First-principles data

monoclinic ScBiSb2S3Te3 (Pm, no. 6) by rev-vdW-DF2 => mean atomic volume 29 Å³/atom